Simulation summary

compound	symmetry	case	functional	remark	result
gaseous GaOF	-	name: fluorooxogallium	ωB97X-D3(BJ)	-	harmonic wavenumber (mode 1 of 4 in ascending order) 192 cm-1; harmonic wavenumber (mode 2 of 4 in ascending order) 192 cm-1; harmonic wavenumber (mode 3 of 4 in ascending order) 709 cm-1; harmonic wavenumber (mode 4 of 4 in ascending order) 980 cm-1
bare AlN(10-10)	-	band of the antisymmetric Al-N stretch of N bonded to three Al and Si (mixed with the skeletal bend at Al bonded to four N; one mode per cell) at the reacting site after the step SiMe3(NMe2) → SiMe3* + NMe2*, 0.9 nm² cell	r2SCAN+rVV10	the product may have lower forms	harmonic wavenumber 650 cm-1
β-Si3N4	P63/m	Ti on Si's site next to interstitial H, charge -2, Cs symmetry, local vibrational mode: the highest of 7	DFT-r2SCAN	-	harmonic wavenumber 1734 cm-1; harmonic wavenumber (84-site cell, one k-point) 1749 cm-1; harmonic wavenumber (¹⁵N in place of ¹⁴N at an N 2.12 Å from the defect's H) 1733 cm-1
c-indium sesquioxide	-	$\mathrm{N_{i}}$, charge +2, C1 symmetry, local vibrational mode: the 3rd highest of 3, mostly of atoms other than the defect's N	RPBE at r2SCAN's lattice	its lab check passed, but had no case like this	harmonic wavenumber 722 cm-1
silicon-I	-	$\mathrm{Se_{Si}}$–$\mathrm{O_{i}}$ center, charge 0, Cs symmetry, local vibrational mode: the 2nd highest of 2, mostly of atoms other than the defect's O	DFT-r2SCAN	-	harmonic wavenumber 636 cm-1; harmonic wavenumber (64-site cell, one k-point) 644 cm-1; harmonic wavenumber (¹⁸O in place of ¹⁶O at the defect's O) 633 cm-1
α-cristobalite SiO$_{2}$(101) slab bearing 4.9 single silanols (≡Si-OH) per square nanometer of surface	-	gain peak (mostly the antisymmetric deformation of CH3 bonded to N) in the infrared difference spectrum (after less before, reacting groups only, field normal to the surface, 20 cm-1 line width) of the step O-H* + SiMe2(NMe2)2 → O-SiMe(NMe2)2* + CH4, 1.6 nm² cell	r2SCAN+rVV10	such values missed their lab check in r2SCAN+rVV10; the product may have lower forms	harmonic wavenumber 1493 cm-1
gaseous Mg(SH)	-	name: (sulfanyl)magnesium	ωB97X-D3(BJ)	-	harmonic wavenumber (mode 1 of 3 in ascending order) 430 cm-1; harmonic wavenumber (mode 2 of 3 in ascending order) 499 cm-1; harmonic wavenumber (mode 3 of 3 in ascending order) 2733 cm-1
4H-silicon carbide	-	pair made of a vanadium atom occupying a Si lattice site and interstitial H, 4H polytype, charge 0, Cs symmetry, local vibrational mode: the highest of 3, mainly a stretch of C-H	RPBE at r2SCAN's lattice	rough, as the stretch pulls hard on its neighbours	harmonic wavenumber 2661 cm-1
wurtzite gallium(III) nitride	-	$\mathrm{Al_{Ga}}$–$\mathrm{F_{i}}$ center, charge +1, Cs symmetry, local vibrational mode: the 3rd highest of 7, mainly a stretch of N-F	HSE06 at r2SCAN's lattice	may lie within the host's longitudinal optical band	harmonic wavenumber 847 cm-1
gaseous TiOCl2⁻	-	doublet, anion of: dichlorooxotitanium	ωB97X-D3(BJ)	-	harmonic wavenumber (mode 1 of 6 in ascending order) 99 cm-1; harmonic wavenumber (mode 2 of 6 in ascending order) 116 cm-1; harmonic wavenumber (mode 3 of 6 in ascending order) 190 cm-1; harmonic wavenumber (mode 4 of 6 in ascending order) 307 cm-1; harmonic wavenumber (mode 5 of 6 in ascending order) 412 cm-1; harmonic wavenumber (mode 6 of 6 in ascending order) 1014 cm-1
hydroxylated MgO(111), with 13.1 bridging OH per nm²	-	band of the torsion of CH3 bonded to Si (mixed with the motion of the slab's own bonds; 2 modes per cell) at the reacting site after the step O-H* + SiMe3(NMe2) → O-SiMe3* + HNMe2, 0.9 nm² cell	r2SCAN+rVV10	such values missed their lab check in r2SCAN+rVV10; the product may have lower forms; less sure, as it couples to atoms that were held	harmonic wavenumber (intensity-weighted mean) 311 cm-1
hydroxylated (-111) face of monoclinic-phase HfO$_{2}$ with singly coordinated OH at 2.3 nm⁻² and bridging OH at 2.3 nm⁻²	-	band of the O-H stretch of OH bonded to Hf (one mode per cell) at the reacting site before the step O-H* + SiMe2(NMe2)2 → O-SiMe2(NMe2)* + HNMe2, 1.3 nm² cell	rev-vdW-DF2	such values missed their lab check in r2SCAN+rVV10	harmonic wavenumber 3684 cm-1
alpha-aluminium oxide	R-3c	$\mathrm{V_{O}}$–$\mathrm{H_{i}}$ center, charge +1, C2 symmetry, local vibrational mode: the highest of 3	PBEsol at r2SCAN's lattice	the H fills the vacancy	harmonic wavenumber 1259 cm-1
Si0.5Ge0.5(100)-(2×1), with one H on each dimer atom	-	band of the bend of GeH bonded to Ge and two Si (2 modes per cell) at the reacting site after the step Si-H* + Hf(NMe2)4 → Si-Hf(NMe2)3* + HNMe2, 1.2 nm² cell	DFT-PBEsol	one random arrangement of the alloy; the product may have lower forms	harmonic wavenumber (intensity-weighted mean) 532 cm-1
gaseous CHBr2⁻	-	singlet, anion of: dibromomethyl radical	ωB97X-D3(BJ)	-	harmonic wavenumber (mode 1 of 6 in ascending order) 149 cm-1; harmonic wavenumber (mode 2 of 6 in ascending order) 460 cm-1; harmonic wavenumber (mode 3 of 6 in ascending order) 473 cm-1; harmonic wavenumber (mode 4 of 6 in ascending order) 996 cm-1; harmonic wavenumber (mode 5 of 6 in ascending order) 1172 cm-1; harmonic wavenumber (mode 6 of 6 in ascending order) 3003 cm-1
beta-gallia	-	$\mathrm{Mg_{Ga}}$–$\mathrm{H_{i}}$ center, charge 0, at a 6-fold site of Ga, C1 symmetry, local vibrational mode: the highest of 2, mainly a stretch of O-H	DFT-r2SCAN	rough, as the stretch pulls hard on its neighbours	harmonic wavenumber 3460 cm-1; harmonic wavenumber (D in place of the defect's H) 2518 cm-1; harmonic wavenumber (¹⁸O in place of ¹⁶O at an O 0.98 Å from the defect's H) 3449 cm-1
rutile SnO2	P42/mnm	vacancy of Sn next to interstitial H, charge -3, C1 but nearly Cs symmetry, local vibrational mode: the highest of 3 found about its light atoms, mainly a stretch of O-H	DFT-r2SCAN	further local modes may be missing	harmonic wavenumber 3498 cm-1; harmonic wavenumber (D in place of the defect's H) 2547 cm-1; harmonic wavenumber (¹⁸O in place of ¹⁶O at an O 0.98 Å from the defect's H) 3487 cm-1
gaseous CHI2⁻	-	singlet, anion of: diiodomethyl radical	ωB97X-D3(BJ)	-	harmonic wavenumber (mode 1 of 6 in ascending order) 107 cm-1; harmonic wavenumber (mode 2 of 6 in ascending order) 420 cm-1; harmonic wavenumber (mode 3 of 6 in ascending order) 459 cm-1; harmonic wavenumber (mode 4 of 6 in ascending order) 918 cm-1; harmonic wavenumber (mode 5 of 6 in ascending order) 1118 cm-1; harmonic wavenumber (mode 6 of 6 in ascending order) 3001 cm-1
OH/H-terminated Ge(100)-(2×1) (one of each per dimer, all OH on the same side of the dimer row)	-	band of the Ge-O stretch of OH bonded to Ge (one mode per cell) at the reacting site after the step O-H* + Hf(NEtMe)4 → O-Hf(NEtMe)3* + HNEtMe, 1.3 nm² cell	rev-vdW-DF2	the product may have lower forms	harmonic wavenumber 629 cm-1
gaseous GeClBr⁻	-	doublet, anion of: bromochlorogermylene	ωB97X-D3(BJ)	-	harmonic wavenumber (mode 1 of 3 in ascending order) 105 cm-1; harmonic wavenumber (mode 2 of 3 in ascending order) 226 cm-1; harmonic wavenumber (mode 3 of 3 in ascending order) 312 cm-1
gaseous AsOI	-	name: iodooxoarsenic	ωB97X-D3(BJ)	-	harmonic wavenumber (mode 1 of 3 in ascending order) 196 cm-1; harmonic wavenumber (mode 2 of 3 in ascending order) 277 cm-1; harmonic wavenumber (mode 3 of 3 in ascending order) 1062 cm-1
gaseous AsF2⁻	-	singlet, anion of: arsenic difluoride	ωB97X-D3(BJ)	-	harmonic wavenumber (mode 1 of 3 in ascending order) 233 cm-1; harmonic wavenumber (mode 2 of 3 in ascending order) 542 cm-1; harmonic wavenumber (mode 3 of 3 in ascending order) 581 cm-1
cubic yttrium(III) oxide	Ia-3	$\mathrm{Si_{Y}}$, charge +1, C2 symmetry, local vibrational mode: the highest of 4	HSE06 at r2SCAN's lattice	its lab check passed, but had no case like this	harmonic wavenumber 791 cm-1
gaseous IrS2⁺	-	singlet, rearranged, cation of: iridium disulfide	ωB97X-D3(BJ)	a ground state's spin is unsure	harmonic wavenumber (mode 1 of 3 in ascending order) 276 cm-1; harmonic wavenumber (mode 2 of 3 in ascending order) 313 cm-1; harmonic wavenumber (mode 3 of 3 in ascending order) 658 cm-1